| Formula | Symmetry | Functional | Energy of formation [eV/atom] |
|---|---|---|---|
| Sr16Ni15RhO48 | Cm | r2SCAN+U | -1.87 |